Simulation summary

LaSc4Ag5 (space group No. 123)
functional: r2SCAN
plasma energy ħω_p: 4.40 eV
square root of the mean-square Fermi velocity: 4.83 ×10⁵ m/s
ρ_0λ product: 12.7 ×10⁻¹⁶ Ω m²
minimum plasma energy ħω_p: 2.94 eV
largest intraband plasma frequency: 4.98 eV
best-axis ρλ: 10.0 ×10⁻¹⁶ Ω m²